DFT results

According to hybrid DFT (HSE06), W2MnPtNi2 (P4mm) (-0.8% biaxial strain in the (100) plane) has a calculated energy band gap of 0.0 eV. At the rMS-RPBEl level, NiAg2Mn2O6 (R3, rhombohedral) (at 4 GPa) shows a calculated energy band gap of 1.4 eV. According to hybrid DFT (HSE06), Pb2SbTe2Se (Pm, monoclinic) has a calculated energy band gap of 0.0 eV. According to rMGGAC, KCoBr3 (P63/mmc, hexagonal) (spins ferromagnetic) has a calculated energy band gap of 0.0 eV.